[PBEsol] HfBa2Se4 (I4/mmm), +1% isotropic strain within the (001) plane (remark: without LO-TO splitting): top optical phonon = 228 cm-1
[HSE06] TiAg (Pmma) (remark: without LO-TO splitting): top optical phonon = 218 cm-1
[PBEsol] Al2In3P3Sb2 (R3m): energy of formation = -0.16 eV/atom
[HSE06] rock-salt titanium carbide (Fm-3m), uniaxial strain ∥ [110]: +0.5%: calculated band gap = 0.00 eV
[evGW0@r²SCAN] Zn3Be2S4Se (I-4m2), +1.2% shear deformation between [100] and [001]: calculated band gap = 4.27 eV
[rev-vdW-DF2] SnCd2S3 (Immm): volume = 22.4 Å³/atom
[PBEsol] Zn2HgMg2S5 (R3m): energy of formation = -0.92 eV/atom
[SevenNet-l3i5 (machine-learned potential)] ordered Si0.5Ge0.125Sn0.375 (Cm), uniaxial strain ∥ [100]: -1%: volume = 25.8 Å³/atom
[PET-OMAD-S (machine-learned potential)] Ca3S2Se (Immm): bulk modulus = 56 GPa
[r²SCAN+D3(BJ)] NOBrF4 (I4cm), at 3 GPa: lowest optical phonon at the zone centre (negative if imaginary) = 80.62 cm⁻¹
[SevenNet-l3i5 (machine-learned potential)] RuGe2 (I4/mcm): shear modulus (Hill average) = 27.50 GPa, Young's modulus (Hill average) = 78.25 GPa, elastic constant C11 = 224.2 GPa, elastic constant C12 = 152.7 GPa, elastic constant C13 = 120.7 GPa, elastic constant C33 = 284.4 GPa
[r2SCAN] CoNi3Si8 (Pm-3m): density of states within about 0.4 eV of the Fermi level = 0.140 states/eV per atom